PuSbSe4Tl2 (P2/m, monoclinic); HSE06 hybrid DFT; calculated direct band gap: 1.10 eV